{"formula": "LiGaSeS", "sg": "P2/m, No. 10", "case": "1 + 1 superlattice", "xc": "PBEsol", "average nearest-neighbor distance around S (CN = 6) [Å]": 2.608, "average nearest-neighbor distance around Se (CN = 6) [Å]": 2.605}